{"compound": "aqueous cleavage of the Si-O bond of Si(OPO(OH)2)(OSiH3)2-OSiH3 (a cluster model of SiO2) by F⁻", "system": "3 additional explicit H₂O, etchant at 1 mol L⁻¹, associative reaction path", "method": "PBE0-D3(BJ)/SMD//B3LYP-D4", "remark": "this method missed its lab check", "largest free energy barrier at 25 °C measured from the reactants or any preceding minimum [kJ mol⁻¹]": 29.6, "log10 of the pseudo-first-order Eyring rate constant per bond in s⁻¹ at 25 °C and 1 mol/L etchant": 7.6}
{"compound": "aqueous cleavage of the Si-O bond of Si(OSiH3)2(SiH3)-OSiH3 (a cluster model of silicon's native oxide) by water (helped by H3PO4)", "system": "3 extra explicit H2O, [etchant] = 1 M, direct route, no adduct", "method": "LC-ωPBE-D3(BJ)/SMD//B3LYP-D4", "remark": "this method missed its lab check", "largest free energy barrier at 25 °C measured from the reactants or any preceding minimum [kJ mol⁻¹]": 90.3, "log10 of the pseudo-first-order Eyring rate constant per bond in s⁻¹ at 25 °C and 1 mol/L etchant": -3.0}